Calculated properties

CrRh3Ir12 in P4/mmm by r2SCAN → nearest neighbours (Cr–Ir) 2.68 Å, nearest neighbours (Ir–Ir) 2.68 Å, nearest neighbours (Rh–Ir) 2.68 Å
IrNi2Ta2 in P4/mbm, tetragonal by r2SCAN → elastic constant (C11) 453 GPa, elastic constant (C12) 181 GPa, elastic constant (C13) 195 GPa, elastic constant (C33) 412 GPa, elastic constant (C44) 139 GPa, elastic constant (C66) 147 GPa